With DFT (r2SCAN), we obtain for La₂O₆SnSr in R3, #146 an energy offset between the first and second valence bands of 0.06 eV.

Calculations on Cl₂F₂K₂Pb in I4/mmm, #139 with r²SCAN+rVV10 yield an energy offset between the first and second valence bands of 1.99 eV.

With DFT (r2SCAN), we obtain for Ag₂AsS₂ in Pc, #7 an energy offset between the first and second valence bands of 0.13 eV.

With DFT (r2SCAN), we obtain for B₂CaO₄-I an energy offset between the first and second valence bands of 0.00 eV.

Calculations on O₁₄P₂Pb₂Te₂Zn₃ in P2₁/c, #14 with DFT (r2SCAN) yield an energy offset between the first and second valence bands of 0.00 eV.

Calculations on Cd₂Mg₂RbSb₃ in P4̄m2, #115 with r²SCAN+rVV10 yield an energy offset between the first and second valence bands of 0.00 eV.

With r²SCAN+rVV10, we obtain for Br₆In₂LaNa in R3, #146 an energy offset between the first and second valence bands of 0.02 eV.

Calculations on Cs₂LiPS₄ in P1̄, #2 with r²SCAN+rVV10 yield an energy offset between the first and second valence bands of 0.01 eV.

Calculations on AgS₂Sc in P3m1, #156 with DFT (r2SCAN) yield an energy offset between the first and second valence bands of 0.00 eV.

With r²SCAN+rVV10, we obtain for ordered PbTe₀.₅S₀.₅ in R3̄m, #166 an energy offset between the first and second valence bands of 0.78 eV.

With r²SCAN+rVV10, we obtain for CH₄LaNaO₇P₂ in P2₁/c, #14 an energy offset between the first and second valence bands of 0.00 eV.

With r²SCAN+rVV10, we obtain for RbScIn2Br6 in R-3 an energy offset between the first and second valence bands of 0.14 eV.

With DFT (r2SCAN), we obtain for F₆Fr₃La in C2/m, #12 an energy offset between the first and second valence bands of 0.00 eV.

Calculations on LuMo₄Na₅O₁₆ in I4₁/a, #88 with DFT (r2SCAN) yield an energy offset between the first and second valence bands of 0.00 eV.

With r²SCAN+rVV10, we obtain for AlAuLa₂Se₅ in Cmc2₁, #36 an energy offset between the first and second valence bands of 0.00 eV.

Calculations on ordered InI₀.₂Cl₀.₈ in C2/m, #12 with r²SCAN+rVV10 yield an energy offset between the first and second valence bands of 1.05 eV.